Calculated properties

[optB86b-vdW+SOC] NiGaSnSiO6 (#146) (remark: doubtful: it includes the strain energy of another functional's geometry): energy of mixing from NiGaSi2O6 and NiGaSn2O6 in the R3 structure = 54.34 meV/atom